* zinc-blende GaAs [F-43m], interstitial Zn, charge +1, 1 unpaired electron, no free-carrier scattering, 1e20 defects/cm³, 300 K, relaxation-time approximation: PBEsol (partly with r²SCAN force constants) + T-matrix and Boltzmann transport (remark: the same calculation in r2SCAN missed its lab check on dopants that give free carriers; the defect's scattering is probably a little low; leaves out scattering by the defect's spin or reorientation; from a small supercell, whose images affect the defect strongly) phonon frequency (below which 50% of the heat is carried) 1.2 THz, phonon mean free path (below which 50% of the heat is carried) 220 nm
* clean copper (110) surface, ordered monolayer of the amine C4H11N (R-NH2 → RNH2*, R = butyl), 3.72 molecules per square nanometre, with 1 in the computational cell: rev-vdW-DF2 (remark: not checked against measurements; a thicker slab binds a little more weakly) reaction energy per molecule (from the uncoated surface and the gas, negative if favourable) -1.13 eV, reaction energy per area (from the uncoated surface and the gas, negative if favourable) -4.2 eV/nm²
* reaction Rh(MeCp)(chd)* + O* → Rh(chd)* + cyclo[C(CH3)(O)CHCHCHCH]* on Rh(100), chd: 1,3-cyclohexadiene: harmonic transition-state theory on optB88-vdW//rev-vdW-DF2 (remark: the same calculation in rev-vdW-DF2 missed its lab check on barriers; the path may rise further; only an estimate, as no saddle converged) log10 of the backward rate constant in s⁻¹ (300 °C, per site at unit coverages) -8.3
* first activated complex formed when an aqueous OH⁻ ion breaks the germanium–oxygen bond of the GeO2 model compound Ge(OH)3-OGe(OH)3, 6 further explicit waters, etchant at 1 mol/L, associative path; at this point: Ge-O forms and H transfer: B3LYP-D4/C-PCM Ge-O distance (bond to the leaving group) 1.801 Å, magnitude of the imaginary frequency 666 cm-1, Ge-O distance (forming bond) 2.127 Å, angle between the forming bond and the bond to the leaving group 86 degrees
* Si(100)-2×1 slab with the dangling bond of every dimer atom saturated by one H, reaction Si-H* + Si3H8 → Si-SiH2(SiH3)* + SiH4 (ligand exchange on a hydrogen-ended surface), slab area 1.18 nm² per cell: r²SCAN+rVV10 (remark: its k-points omit Γ, so the gap may be too wide) lowest unoccupied level of the slab (after the step, with any gaseous product gone, relative to vacuum) -3.55 eV
* reaction Pt(CH3)2(Cp)* → Pt(CH3)(Cp)* + CH3* on Pt(111): rev-vdW-DF2 (remark: this method puts whole depositions too far uphill; an adsorbate's ring lies on the surface, and has nearly left its metal) reaction energy (each species adsorbed separately) -0.25 eV
* Mo(110) slab with a p(2×1) array of O adatoms in threefold-coordinated hollows (½ monolayer), surface Mo atom (bonded to 2 O and 10 Mo, and to N of the adsorbate; 1.0 Å below the adsorbate-free surface's top heavy atom; one of 2 alike) beside reacted Zr(NEtMe)4 (split into C9H24N3Zr (on Mo and O) and C3H8N (on Mo)), adsorbed at a surface density of 0.55 × 10¹⁴ per cm²: r²SCAN on r²SCAN+rVV10 geometries (remark: other products may be lower) Bader charge of Mo (ground state) 0.77 e, Bader charge of Mo (with the core hole, counting its charge) 0.31 e
* α-cristobalite SiO2(101) with a single-silanol density of 4.9 nm⁻², reaction O-H* + GeCl4 + H2O → O-GeCl3* + HCl + H2O (first ligand exchange), slab area 1.63 nm² per cell: transition-state theory on HSE06-D3(BJ)//r²SCAN+rVV10 with a ωB97M-V cluster correction (remark: r2SCAN+rVV10 missed its lab check on barriers; a higher saddle may lie on the way; a lower path may exist; the products lie above the transition state) log10 of the rate constant of crossing the barrier in s⁻¹ (from the adsorbed state, 100 °C) 2.2, log10 of the rate constant of crossing the barrier in s⁻¹ (from the adsorbed state, 200 °C) 4.1, log10 of the rate constant of crossing the barrier in s⁻¹ (from the adsorbed state, 300 °C) 5.3, log10 of the rate constant of crossing the barrier in s⁻¹ (from the adsorbed state, 400 °C) 6.2
* gas-phase reaction CpRh(C4H6) + CH3CH2OH → Rh(CH2CHCHCH2)(CH3CH2O) + C5H6: ωB97X-D3(BJ) Rh-O distance (new bond in the first product) 1.88 Å, Rh-O Mayer bond order (new bond in the first product) 0.71, Hirshfeld charge on the Rh in the first product 0.38 e, H-C distance (new bond in the second product) 1.11 Å, H-C Mayer bond order (new bond in the second product) 0.92
* bixbyite Y2O3, N_O–N_O, charge +1, C2 symmetry, local vibrational mode: the only one, mainly a stretch of N-N: RPBE at r²SCAN's lattice (remark: its lab check passed, but had no case like this) harmonic wavenumber 1050 cm-1
* symmetric Σ5 [001] tilt grain boundary on the (210) plane of CsCl-type RuAl containing P in place of Al, areal solute density 0.84 atoms/nm²: DFT (PBEsol) (remark: not checked against measurements) segregation energy from the same sort of site in bulk RuAl (negative if bound) (most stable site) -0.75 eV
* monoclinic ZrO2 [P21/c], Tc on Zr's site, charge 0, spin 3/2, about C1 symmetry, nucleus: O with 1 Tc at 2.12 Å and 3 Zr at 2.16 to 2.29 Å, 2.12 Å from the atom with the most spin: hybrid DFT (HSE06) isotropic ¹⁷O hyperfine coupling a -3.31 MHz, axial ¹⁷O hyperfine coupling b (A∥ = a + 2b) 1.88 MHz, quadrupole coupling eQVzz/h of ¹⁷O -1.93 MHz, field-gradient asymmetry η 0.23, net spin on the atom (in its Voronoi cell) 0.060 electrons, net s spin on the atom (in its PAW sphere) 0.001 electrons
* near-interface V_As at the cation-terminated In0.5Ga0.5As(001)/Al2O3 interface, distance into In0.5Ga0.5As from interface 1 of 7.9 Å, interface 1 being the upper (001) face of In0.5Ga0.5As with cation termination, against Al2O3, neighbours 2 Ga + 2 In: hybrid DFT (HSE06) (remark: one site in one model; the defect moves or rebonds away from this site; not converged with the cell's size; this method missed its lab check) effective correlation energy U (charge -2) -0.17 eV
* reaction Al(N(CH3)2)2(dmap)* → Al(N(CH3)2)2* + dmap* on Al/Cu-terminated η2-CuAl(001) (axes b < c < a), dmap: 1-dimethylamino-2-propoxide: harmonic transition-state theory on rev-vdW-DF2 (remark: this method missed its lab check on barriers; the barrier may be too low, as DFT didn't follow the whole path) log10 of the forward rate constant in s⁻¹ (200 °C) 4.2, log10 of the forward rate constant in s⁻¹ (300 °C) 6.1, log10 of the forward rate constant in s⁻¹ (400 °C) 7.4, log10 of the backward rate constant in s⁻¹ (300 °C, per site at unit coverages) 5.5, log10 of the reaction probability per collision from the gas (300 °C) 0.0
* gas-phase abstraction Ru(cod)(CO)3 + CH3 → Ru(cyclo[CH2CH2CHCHCH2CHCHCH])(CO)3 + CH4, cod: 1,5-cyclooctadiene: PBE0-D3(BJ)//ωB97X-D3(BJ) (remark: the same calculation in ωB97M-V missed its lab check on activation energies) activation enthalpy at 298 K (from separated reactants, doublet path) 15.6 kJ/mol
* monoclinic HfO2 [P21/c], Si_Hf–V_O, oxygen site having 3 hafnium neighbours, mean distance 2.08 Å, excess of spin-up over spin-down worth 0 μB at charge -2 and 1 μB at charge -3, charge -3 relaxed to a metastable form: hybrid DFT (HSE06) (remark: it has rearranged away from the named sites; one charge is never the lowest (negative U); from an extrapolated curve; such barriers missed their lab check, and real ones can be far lower) Marcus capture barrier (electron capture at charge -2) 0.14 eV
* the reaction WOCl4* → WOCl3* + Cl* on Si-terminated tetragonal WSi2(112) precovered with 18.5 W per nm², 1.24 nm² cell: harmonic transition-state theory on optB88-vdW//rev-vdW-DF2 (remark: the same calculation in rev-vdW-DF2 missed its lab check on clean surfaces' barriers; the layer is metastable; may be too fast, as any rise to the separated fragments isn't counted; further bonds break past the saddle) log10 of the reaction probability per collision from the gas (300 °C) 0.0
* N2 adsorbed on Ge(100)-(2×1) with one OH and one H per dimer, all OH on the same side of the row, coverage 0.78 × 10¹⁴ cm⁻², molecular state: r²SCAN+rVV10 (remark: not checked against measurements) adsorption energy (negative if bound) -0.15 eV
* alpha-Si3N4 [P31c], point defect Ti_Si, substitutional on Wyckoff letter c (multiplicity 6), nitrogen coordination number 4, mean neighbour distance 1.74 Å: hybrid DFT (HSE06) (remark: this charge state isn't settled) distance from the Ti atom to its nearest neighbour, N (charge -3) 1.97 Å, displacement of the Ti atom from the lattice site (charge -3) 0.34 Å
* zinc-blende InP [F-43m], P on In's site next to Sn on In's site, in its lowest form at each charge: hybrid DFT (HSE06) (remark: the pair may not be bound) lowest principal value of the elastic dipole (positive if it expands the crystal) (charge +2, Fermi level at the valence band top) -6.6 eV, middle principal value of the elastic dipole (positive if it expands the crystal) (charge +2, Fermi level at the valence band top) -6.2 eV, highest principal value of the elastic dipole (positive if it expands the crystal) (charge +2, Fermi level at the valence band top) 3.0 eV
* gallium zinc oxide (amorphous, 1 Ga per 2 Zn), O atom (bonded to 1 Ga and 3 Zn; 2.98 Å from the defect) at an O vacancy (charge 0; the missing O was bonded to 1 Ga and 3 Zn; nearest metals Zn at 1.7 Å, Zn at 1.8 Å, Zn at 1.9 Å, Ga at 3.0 Å and Zn at 3.2 Å): HSE06 on r²SCAN geometries (remark: such values missed their lab check; a learned potential made the glass; includes a lasting rearrangement of the glass) quadrupole coupling C_Q of ¹⁷O -3.67 MHz
* amorphous In-Ga-Zn oxide (In:Ga:Zn = 1:4:1), O atom (bonded to 1 In and 2 Ga; 3.85 Å from the defect) at an O vacancy holding one H (charge -1; as H on metal; the missing O was bonded to 1 In and 2 Ga; nearest metals In at 1.8 Å, Ga at 1.8 Å, Ga at 2.4 Å, Ga at 3.2 Å and Ga at 3.3 Å): DFT (r2SCAN) (remark: such values missed their lab check; a learned potential made the glass; metals trap two of the electrons, and in HSE06 such forms are almost never as stable as charge +1) quadrupole coupling C_Q of ¹⁷O 5.18 MHz, field-gradient asymmetry η 0.60
* complex of added sulfur and a trivalent silicon center (back-bonded to three O) near the interface in SiO2-covered polar-face 4H-SiC, depth 4.6 Å in a-SiO2 from interface 1, on Si-face 4H-SiC (0001): hybrid DFT (HSE06) (remark: one site in one model; the site was built around H, so may be tight; a lower structure may be missing; not checked against measurements) binding energy (positive if bound) relative to a free S atom (charge 0 before and after) 3.62 eV, binding energy (positive if bound) relative to a free S atom (charge -1 before and after) 4.85 eV, binding energy (positive if bound) relative to a free S atom (Fermi level at the VBM of 4H-SiC) 1.56 eV, binding energy (positive if bound) relative to a free S atom (Fermi level at mid-gap of 4H-SiC) 3.12 eV, binding energy (positive if bound) relative to a free S atom (Fermi level at the CBM of 4H-SiC) 4.85 eV
* interstitial H near the a-La2O3/a-SiO2 interface, a-La2O3 side, 3.0 Å from interface 2, nearest neighbors 1 La and 1 O (q = +1), 3 La (q = -1): HISS (remark: one site in one model; the H stays a proton, with its electrons on the stack's own atoms; not converged with the cell's size; its depth differs with its charge; the same calculation in HSE06 missed its lab check) effective correlation energy U (charge 0) -3.32 eV
* aluminum nitride AlN, point defect Ag_Al, q = -1, S = 1/2, approximately C_3v symmetry: r²SCAN on HSE06 geometries net spin on all the Ag atoms 0.30 electrons, net spin on all the Al atoms 0.02 electrons, net spin on all the N atoms 0.68 electrons
* diamond-cubic Si (Fd-3m) with 3.12% of its atoms replaced by V (1.5×10²¹ cm⁻³), neutral dopants in a periodic supercell, undoped r2SCAN lattice parameters, without SOC: TASK on r²SCAN geometries (remark: not checked against measurements; its carriers are neither clearly free nor bound) shift on doping of the lowest level into which the conduction band edge splits (majority spin) -1.533 eV, spectral weight of the lowest level into which the conduction band edge splits (majority spin) 7 %, shift on doping of the second-lowest level into which the conduction band edge splits (majority spin) 0.103 eV, spectral weight of the second-lowest level into which the conduction band edge splits (majority spin) 51 %, shift on doping of the third-lowest level into which the conduction band edge splits (majority spin) 0.518 eV, spectral weight of the third-lowest level into which the conduction band edge splits (majority spin) 32 %
* gallium zinc oxide (amorphous, 2 Ga per 1 Zn), O atom (bonded to 2 Ga and 1 Zn; 2.12 Å from the defect) at interstitial H (charge +1; as a hydroxyl; nearest metals Zn at 2.4 Å, Ga at 2.4 Å, Ga at 2.5 Å, Zn at 2.6 Å and Ga at 2.7 Å): DFT (r2SCAN) (remark: not checked against measurements; a learned potential made the glass; without the cell's charged background, about 0.2 eV higher per unit of positive charge; with the core hole its sign may differ) initial-state O 1s binding-energy shift (relative to its element's mean in the defect-free film) 0.17 eV, initial-state O 1s binding-energy shift (relative to the same atom without the defect) 0.14 eV
* initially clean GaN(10-10) after adsorption of 6.1 Cl atoms per nm², 0.99 nm^2 surface supercell: rev-vdW-DF2//r²SCAN+rVV10 (remark: a rebuilt layer, which a real surface needn't reach) shift of the vacuum level from the unmodified surface (against the potential deep in the slab) 1.12 eV
* zinc-blende GaSb [F-43m], vacancy on Ga's site, charge -3: r²SCAN + T-matrix (remark: not checked against measurements; the defect's scattering is probably a little low; a charged defect's resonance can depend on the cell's size; a lower structure may have been missed; this charge state may not be the stable one) lowest resonant phonon-scattering frequency (sharp or broad, from the scattering phase shifts) 2.8 THz
* amorphous 1:1:2 indium-gallium-zinc oxide, O atom (neighbours Ga at 1.84 Å (which has 3 O), In at 2.09 Å (5 O), Zn at 2.16 Å (4 O), In at 2.39 Å (7 O); 2.54 Å from the defect) at an O vacancy holding one H (charge -1; as H on metal; the missing O was bonded to 1 In, 1 Ga and 1 Zn; nearest metals Ga at 1.7 Å, In at 2.2 Å, Zn at 2.4 Å, Zn at 3.1 Å and Zn at 3.2 Å): LAK on r²SCAN geometries (remark: such values missed their lab check; a learned potential made the glass; it may ionize in a larger cell; metals trap two of the electrons, and in HSE06 such forms are almost never as stable as charge +1; the sign means little, as η is near 1) quadrupole coupling C_Q of ¹⁷O -3.22 MHz, field-gradient asymmetry η 0.90
* amorphous 1:3:6 indium-gallium-zinc oxide, Ga atom (neighbours O at 1.80, 1.81, 1.85 and 1.86 Å; nearest metal Zn at 2.97 Å; 2.17 Å from the defect) at interstitial H (charge +1; as a hydroxyl; nearest metals Ga at 2.2 Å, Zn at 2.3 Å, Zn at 2.3 Å, Zn at 2.7 Å and Zn at 2.8 Å): r²SCAN ΔSCF (remark: not checked against measurements; a learned potential made the glass; includes a lasting rearrangement of the glass; without the cell's charged background, about 0.2 eV higher per unit of positive charge) core-level Ga 2p binding-energy shift (relative to its element's mean in the defect-free film) 0.06 eV
* ferroelectric orthorhombic ZrO2 (space group Pca21) with 3.12% of the anion sites occupied by N and 3.12% by F, stress: 0, cell: Zr32O60N2F2, polarization reversal path: lowest found without constraints, formula units switched: 32: r²SCAN+rVV10 volume per cation site (at the transition state) 34.05 Å³, calculated band gap (at the transition state) 4.18 eV